When CH₃CH₂CH₂C* on Pt(111) is calculated with rev-vdW-DF2, the d_min(C–Pt), adsorbate C to surface Pt is 2.01 Å and the longest intra-adsorbate C-C bond length is 1.54 Å.